First-principles data

PET-OMAD-S+D3(BJ) (machine-learned potential) predicts that ZrPtS2Se2 (Pm, #6) has an energy of formation of -0.9 eV per atom. r²SCAN predicts that Th2Zn (I4/mcm, #140) has an energy of formation of -0.2 eV per atom. vdW-DF-cx gives Na2Se2S (Cmc2_1, #36) an energy of formation of -0.7 eV per atom. SCAN gives Pb3Si3N8 (C2, #5) (remark: doubtful: it includes the strain energy of another functional's geometry) an energy of formation of 0.0 eV per atom.